{"compound": "Ca1 Ga4 Ni1 Pd2", "space_group": "R-3m, #166", "system": "platinum incorporated on the palladium sublattice (Pt_Pd), 1/8 substitution", "method": "vdW-DF2", "density of states N(E) averaged over approximately E_F ± 0.4 eV [states/eV per atom]": 0.387}
{"compound": "ordered CdS0.25Se0.75", "space_group": "C2/m, #12", "method": "DFT-r2SCAN", "remark": "doubtful: the average over energy may be far from the value at the Fermi level itself, and can even change the other way", "density of states N(E) averaged over approximately E_F ± 0.4 eV [states/eV per atom]": 0.218}
{"compound": "TiVO3", "space_group": "R3c", "method": "DFT (LDA)", "remark": "not the ground state", "net spin moment [μB/atom]": 0.34}
{"compound": "orthorhombic YFeO3", "system": "(100) facet, 8.3 Å thick layer", "method": "DFT-PBEsol", "surface energy σ [J/m²]": 1.13}
{"compound": "LaAuOS", "space_group": "Cmme", "system": "Cl substituting for O, 1 in 8", "method": "DFT-HSE06", "theoretical largest spacing between adjacent energy levels near the Fermi level [eV]": 1.523, "theoretical E_LUMO − E_HOMO [eV]": 0.000}
{"compound": "F6 In1 Pt1", "space_group": "C2/m, #12", "method": "vdW-DF", "density of states N(E) averaged over approximately E_F ± 0.4 eV [states/eV per atom]": 0.343}
{"compound": "Au2 Ba1 O8 Sr4", "space_group": "I4/mmm, #139", "method": "DFT-r2SCAN", "V/N [Å³ per atom]": 15.7}
{"compound": "ordered Cu2Te0.5Se2.5", "space_group": "Pmmn, #59", "method": "r2SCAN+rVV10", "density of states N(E) averaged over approximately E_F ± 0.4 eV [states/eV per atom]": 0.562}